Simulation summary

Sr/AlP(110) Schottky junction by r²SCAN => interfacial energy γ -0.934 J/m2
interface between Pt(111) and K2NiF4-type Sr<sub>2</sub>TiO<sub>4</sub>(001) by r²SCAN+rVV10 (remark: this method failed a lab check: a work of adhesion's change between two substrates) => contact angle θ 115 degrees
Pmn2<sub>1</sub> Cu<sub>2</sub>MgSiSe<sub>4</sub>(110)/P2<sub>1</sub>/c HfO<sub>2</sub>(10-1) heterojunction by r²SCAN+rVV10 with HSE06 band edges => VBO (film − the substrate) 2.80 eV, CBO (film − the substrate) -0.747 eV
film of Pnma GeSe(100) on Cmcm InPO<sub>4</sub>(001) by r²SCAN+rVV10 => shortest distance across the interface 1.85 Å
TaW in Cmmm by r²SCAN => crystal density 18.05 g/cm3, E<sub>compound</sub> − E<sub>competing</sub> phases 46 meV per atom, cohesive energy E<sub>c</sub> 8.02 eV atom⁻¹, density of states at the Fermi energy 0.76 per eV per atom
amorphous SiO<sub>2</sub>–HfO<sub>2</sub> dielectric stack incorporating a layer of Ge–Hg–O with cation fractions of 75% Ge and 25% Hg by r²SCAN (remark: a learned potential made the glass) => threshold voltage shift -0.313 V, thickness increase 2.66 Å, (E − E<sub>crystalline</sub> oxide) per cation 0.179 eV
Mo<sub>3</sub>Y gate electrode on amorphous Al<sub>2</sub>O<sub>3</sub> by r²SCAN (remark: a learned potential made the glass) => vacuum work function of the separated metal slab 2.93 eV, work per unit area to separate the interface without relaxation 3.15 J/m2
P4<sub>2</sub>/mbc PdSe(001)/F-43m GaAs(100) heterojunction, fit 2 by r²SCAN+rVV10 with HSE06 band edges => VBO (film − the substrate) -0.566 eV, CBO (film − the substrate) -0.963 eV
Cmcm ZrGe2(021) on R-3m GeSb2Te4(0001) by r²SCAN+rVV10 (remark: this method failed a lab check: work of separation) => work of separation per unit area 0.444 J/m2
film of Fd-3m TiW(111) [bcc (111)] on Fm-3m HfN(100), fit 2 by r²SCAN+rVV10 => work of separation per unit area 3.85 J/m2, shortest distance across the interface 2.04 Å, contact potential difference Φ(film) − Φ(substrate) 1.20 eV
film of Fm-3m CeO<sub>2</sub>(111) on Pmn2<sub>1</sub> Cu<sub>2</sub>HgSiSe<sub>4</sub>(010) by r²SCAN+rVV10 => work of separation per unit area 0.725 J/m2, shortest distance across the interface 1.93 Å, potential step due to the interface dipole -0.343 eV
film of Im-3m Na(100) on Pm-3m Ti<sub>3</sub>AlN(100), fit 2 by r²SCAN+rVV10 => work of separation per unit area 0.914 J/m2, shortest distance across the interface 3.10 Å, contact potential difference Φ(film) − Φ(substrate) -1.45 eV